First-principles data

formula & symmetry & theory & result \\
\hline
Co2 Pt1 W1 & #119 & r2SCAN & electrons per atom (filled shells, W 5d) 5.0; band centre from the Fermi level (filled shells, W 5d) -3.59 eV; electrons per atom (filled shells, Co 3d) 7.8; band centre from the Fermi level (filled shells, Co 3d) -2.54 eV; electrons per atom (filled shells, Pt 5d) 8.8; band centre from the Fermi level (filled shells, Pt 5d) -4.88 eV \\
La3 Sc1 Si2 & #71 & r2SCAN & electrons per atom (filled shells, La 5d) 2.2; band centre from the Fermi level (filled shells, La 5d) -1.59 eV; electrons per atom (filled shells, La 4f) 0.1; band centre from the Fermi level (filled shells, La 4f) -1.10 eV; electrons per atom (filled shells, Sc 3d) 1.7; band centre from the Fermi level (filled shells, Sc 3d) -1.24 eV \\
Al1 La1 Pd2 & #194 & r2SCAN & electrons per atom (filled shells, Al 3p) 2.0; band centre from the Fermi level (filled shells, Al 3p) -2.83 eV \\
Np1 Rb2 Se4 Sn1 & #10 & r2SCAN+rVV10 & electrons per atom (filled shells, Rb 4p) 6.0; band centre from the valence band top (filled shells, Rb 4p) -11.40 eV; electrons per atom (filled shells, Np 6d) 2.2; electrons per atom (filled shells, Np 5f) 4.0; band centre from the valence band top (filled shells, Np 5f) -1.31 eV; electrons per atom (filled shells, Sn 5s) 1.9 \\
Ag3 Se2 & #12 & r2SCAN & electrons per atom (filled shells, Ag 4d) 9.8; band centre from the Fermi level (filled shells, Ag 4d) -4.08 eV; electrons per atom (filled shells, Se 4p) 4.8; band centre from the Fermi level (filled shells, Se 4p) -2.93 eV \\
C$_8$H$_5$NO & #14 & r2SCAN+rVV10 & electrons per atom (filled shells, N 2p) 3.5; band centre from the valence band top (filled shells, N 2p) -2.83 eV \\
Cu1 Pt1 Rh1 Sn1 & #216 & r2SCAN & electrons per atom (filled shells, Sn 5s) 1.3; band centre from the Fermi level (filled shells, Sn 5s) -9.05 eV; electrons per atom (filled shells, Sn 5p) 2.7; band centre from the Fermi level (filled shells, Sn 5p) -4.86 eV \\
Ba8SnGe2 & C2/m & r2SCAN & electrons per atom (filled shells, Ba 5p) 6.0; band centre from the Fermi level (filled shells, Ba 5p) -14.68 eV; electrons per atom (filled shells, Sn 5s) 1.8; band centre from the Fermi level (filled shells, Sn 5s) -6.80 eV; electrons per atom (filled shells, Sn 5p) 4.2; band centre from the Fermi level (filled shells, Sn 5p) -1.42 eV \\
Bi2 Fe1 Hf6 & #189 & r2SCAN & electrons per atom (filled shells, Hf 5d) 3.1; band centre from the Fermi level (filled shells, Hf 5d) -1.93 eV; electrons per atom (filled shells, Fe 3d) 6.8; band centre from the Fermi level (filled shells, Fe 3d) -2.27 eV; electrons per atom (filled shells, Bi 6s) 1.5; band centre from the Fermi level (filled shells, Bi 6s) -12.12 eV \\
Nb5VW2 & I4/mmm & r2SCAN & electrons per atom (filled shells, Nb 4d) 4.3; band centre from the Fermi level (filled shells, Nb 4d) -1.87 eV; electrons per atom (filled shells, V 3d) 3.8; band centre from the Fermi level (filled shells, V 3d) -1.29 eV; electrons per atom (filled shells, W 5d) 4.9; band centre from the Fermi level (filled shells, W 5d) -2.03 eV \\
O6 Pb1 Ti1 W1 & #163 & r2SCAN & electrons per atom (filled shells, Pb 6s) 1.9; band centre from the valence band top (filled shells, Pb 6s) -5.82 eV; electrons per atom (filled shells, Pb 6p) 0.7; band centre from the valence band top (filled shells, Pb 6p) -4.22 eV; electrons per atom (filled shells, Ti 3d) 1.9; band centre from the valence band top (filled shells, Ti 3d) -4.32 eV \\
Ru5 Si2 V1 Y2 & #127 & r2SCAN & electrons per atom (filled shells, Si 3p) 2.6; band centre from the Fermi level (filled shells, Si 3p) -4.08 eV \\
C$_8$H$_{16}$O$_4$ & #79 & r2SCAN+rVV10 & electrons per atom (filled shells, C 2p) 2.8; band centre from the valence band top (filled shells, C 2p) -4.22 eV; electrons per atom (filled shells, H 1s) 0.7; band centre from the valence band top (filled shells, H 1s) -4.18 eV; electrons per atom (filled shells, O 2p) 4.5; band centre from the valence band top (filled shells, O 2p) -2.89 eV \\
Bi1 Ni1 O3 & #146 & r2SCAN+U & electrons per atom (filled shells, Bi 6s) 1.8; band centre from the Fermi level (filled shells, Bi 6s) -8.46 eV; electrons per atom (filled shells, Bi 6p) 1.3; band centre from the Fermi level (filled shells, Bi 6p) -3.85 eV; electrons per atom (filled shells, Ni 3d) 8.1; band centre from the Fermi level (filled shells, Ni 3d) -3.69 eV \\
Ru2 Sc1 Sn2 & #59 & r2SCAN & electrons per atom (filled shells, Sc 3d) 1.8; band centre from the Fermi level (filled shells, Sc 3d) -1.96 eV; electrons per atom (filled shells, Ru 4d) 7.6; band centre from the Fermi level (filled shells, Ru 4d) -1.92 eV; electrons per atom (filled shells, Sn 5s) 1.3; band centre from the Fermi level (filled shells, Sn 5s) -7.85 eV \\
La2Au3Zn & Fmmm & r2SCAN & electrons per atom (filled shells, La 5d) 2.3; band centre from the Fermi level (filled shells, La 5d) -2.56 eV; electrons per atom (filled shells, La 4f) 0.2; band centre from the Fermi level (filled shells, La 4f) -2.06 eV; electrons per atom (filled shells, Au 5d) 9.6; band centre from the Fermi level (filled shells, Au 5d) -4.83 eV \\